{"compound": "TiTa3N4", "space_group": "P-6m2, #187", "method": "GGA-PBEsol", "bulk modulus K [GPa]": 334}